Computed values

Li5CuAl2 (space group No. 160) was studied in r2SCAN meta-GGA, where its bulk modulus equals 38 GPa.
Within r2SCAN meta-GGA, DyMn2Si2 (space group No. 139) is found to have a formation energy of -0.64 eV/atom.
Ge2Se3 (space group No. 166) was studied in r2SCAN+rVV10, where its calculated band gap equals 0.00 eV. Measurements on Ge2Se3 (amorphous) find an optical gap of 1.8 eV.
ScMoO4 (space group Pbcn) was studied in r2SCAN+U with the gap of HSE06, with independent particles, where its film's extinction coefficient k at 365 nm equals 0.07 and its film's refractive index n at 365 nm equals 2.76.
ordered Ba2GeTe2.5Se1.5 (space group No. 1) was studied in AMSET (on r2SCAN's bands), where its mobility of electrons in the photodiode equals 14.1 cm²/(V s) and its mobility of holes in the photodiode equals 19.8 cm²/(V s).
Within HSE06 hybrid DFT, Mg2ZnS3 (space group No. 36) is found to have a calculated least direct gap of 4.16 eV, a density of 2.67 g/cm³ and an energy above competing phases of 15 meV/atom.
Within derived from AMSET without the carriers' screening of phonons (r2SCAN's bands fitted to HSE06's, with spin-orbit coupling), and from the phonons' Boltzmann equation (r2SCAN+rVV10), MgCd2S3 (space group Imm2) is found to have a peak figure of merit with electrons at 900 K for the lattice scaled from 300 K of 0.152.
Within r2SCAN+U, K2CoO2 (space group No. 14) is found to have a shear modulus of 14 GPa and a Young's modulus of 36 GPa.